First-principles data

dehydrated amorphous SiO₂ with strained, exposed Si sites and 1.4 free OH/nm², C atom (in C3H7O; bonded to H, O and 2 C) of reacted iPrOH (split into C3H7O (on Si) and H (on O)), coverage 0.69 per nm² by PBEsol ΔSCF on r²SCAN+rVV10 geometries (remark: not checked against measurements; one small patch, and a learned potential made the glass; the surface is metastable, as it has a lower form; other products may be lower) => core-level C 1s binding-energy shift (relative to C bonded to H, O and 2 C in gaseous iPrOH) 0.25 eV
NH₂- and NH-covered beta-phase Si₃N₄(0001) (6.0 and 6.0 per nm², respectively), C atom (bonded to 3 H and B; one of 3 alike) of intact adsorbed BMe3, coverage 0.67 per nm² by PBEsol ΔSCF on r²SCAN+rVV10 geometries (remark: not checked against measurements) => core-level C 1s binding-energy shift (relative to C bonded to 3 H and B in gaseous BMe3) -2.85 eV